DFT results

Si(111) terminated with one H per outermost Si atom, etch step (*Si)SiH2Cl + HF(g) → *SiH + SiH2ClF(g) (HF breaking the last Si-Si back bond), 1.15 nm² cell by ωB97M-V//r2SCAN+rVV10 (remark: not checked against measurements) -> adsorption energy before reaction (negative if bound) -0.22 eV, reaction energy (from the separated reactants to the separated products) -1.09 eV, reaction energy (from the separated reactants to the adsorbed products, before desorption) -1.30 eV, desorption energy of the gaseous product 0.22 eV
dissociation of adsorbed AlClI₃ into AlClI₂* and I* on Al-terminated Al₃Ta(110) by harmonic transition-state theory on rev-vdW-DF2 (remark: this method missed its lab check on barriers) -> log10 of the backward rate constant in s⁻¹ (300 °C, per site at unit coverages) 5.8
Si-H-terminated α-cristobalite SiO₂(101) (4.9 groups/nm²), aniline adsorbed, 1.63 nm² cell by transition-state theory on ωB97M-V//r2SCAN+rVV10 (remark: not checked against measurements) -> log10 of the rate constant of molecular desorption in s⁻¹ (150 °C) 11.8, log10 of the rate constant of molecular desorption in s⁻¹ (250 °C) 12.7
gallium zinc oxide (amorphous, 2 Ga per 1 Zn), Zn atom (bonded to 4 O; 2.50 Å from the defect) at an O vacancy holding two H (charge +2; as one H on metal and a hydroxyl; the missing O was bonded to 3 Ga; nearest metals Ga at 1.6 Å, Ga at 2.0 Å, Ga at 2.3 Å, Zn at 3.1 Å and Ga at 3.2 Å) by HSE06 on r2SCAN geometries (remark: such values missed their lab check; a learned potential made the glass) -> quadrupole coupling C_Q of ⁶⁷Zn 33.1 MHz
amorphous hydrogenated carbon (a-C:H) containing 36 at.% hydrogen (C₉₆H₅₄ model), one NO molecule, at one cell's bottleneck, in a ring of 17 C atoms, centred 1.46 Å from the nearest atom of the undisturbed glass, closest contact N to H 1.98 Å by r2SCAN on r2SCAN+rVV10 geometries (remark: not checked against measurements; the glass is a bond-switching model; the search can miss sites where the gas takes an electron or reacts; a lower path may be missing) -> barrier to permeation (highest point of the easiest path through the glass, relative to the free gas) 1.68 eV, barrier to diffusion (highest point of the easiest path through the glass, relative to the lowest site) 1.74 eV
Cu_i in amorphous MgSiO₃, charge -1, mean over cells' lowest sites by DFT-r2SCAN (remark: this method missed its lab check; a learned potential made the glass) -> distance from Cu to its nearest atom 2.26 Å
polar Pca2₁ orthorhombic HfO₂, (101) film at +1% biaxial strain, single domain, axis 1 the long one and 3 along the polarization as counted from fluorite by DFT (LDA) (remark: not checked against measurements) -> piezoelectric constant d33,f of a clamped film (along its normal) -2.45 pm/V
reaction AlCpCl2* → AlCpCl* + Cl* on Al/Ir-terminated IrAl(110) by rev-vdW-DF2 (remark: the saddle has no imaginary mode on a rigid slab) -> Al-Cl distance in the transition state (breaking bond) 2.93 Å, net Bader charge on the adsorbate in the transition state -0.31 e, zero-point correction to the forward barrier -0.01 eV
low-density a-InGaZnO₄ model with ρ = 4.75 g·cm⁻³, O atom (bonded to 2 In, 1 Ga and 1 Zn at 1.85 to 2.31 Å), defect-free, quenched sample 4 by HSE06 on r2SCAN geometries (remark: such values missed their lab check; a learned potential made the glass) -> quadrupole coupling C_Q of ¹⁷O 2.53 MHz
H + Hf system (two neutral atoms in free space), lowest electronic state found, spin-unrestricted by scalar-relativistic r2SCAN -> expectation value of S² (0.7 Å apart) 0.91, expectation value of S² (0.8 Å apart) 0.93, expectation value of S² (0.9 Å apart) 0.98, expectation value of S² (1 Å apart) 1.03, expectation value of S² (1.1 Å apart) 1.10, expectation value of S² (1.2 Å apart) 1.15
the gas-phase ion-pair formation e⁻ + Co(CO)(NO)(OH2) → Co(CO)(NO)⁻ + H2O⁺ + e⁻ by B2GP-PLYP-D3(BJ)//ωB97X-D3(BJ) (remark: not checked against measurements) -> thermochemical threshold energy at 0 K 11.61 eV
I in place of one Al atom in the top plane of the Al-terminated RuAl(100) surface by rev-vdW-DF2 (remark: metastable, as the impurity lies lower away from the site) -> height of I above the clean surface's top atoms 0.55 Å, displacement of I from the lattice site 0.55 Å, distance from I to the nearest Ru 2.66 Å, distance from I to the nearest Al 3.18 Å, Bader charge of I -0.11 e, largest displacement of a host atom 0.14 Å
polar orthorhombic (Pca21) ZrO₂ with Ca on 3.12% of the cation sites and compensating vacancies on 1.56% of the O sites, (001) film at +1% biaxial strain, one quasi-random Zr31CaO63 cell by r2SCAN+rVV10 -> effective coordination number of Ca 6.0, mean bond length of Ca 2.312 Å, effective coordination number of Zr 6.6, mean bond length of Zr 2.149 Å, effective coordination number of O 3.4, mean bond length of O 2.151 Å
the reaction AlHBr* → AlH* + Br* on Al/Sc-terminated Al3Sc(111) by rev-vdW-DF2 (remark: this method puts whole depositions too far uphill) -> reaction energy (each species adsorbed separately) -0.03 eV
ruthenium monosilicide (RuSi) in Pm3̄m, point defect Cu_Si by r2SCAN + defect scattering theory (remark: not checked against measurements; may not be converged with the cell's size) -> residual resistivity in the dilute limit 9.60 μΩ cm per at.%
HfSiO4 in I41/amd, Sb on Hf's site, charge -1, atom: Sb with 8 O at 2.24 to 2.42 Å, part of the defect by PBEsol ΔSCF on r2SCAN geometries (remark: such values missed their lab check, which had only other elements) -> core-level Sb 3d binding-energy shift (relative to Sb on Hf's site at charge +1) -2.60 eV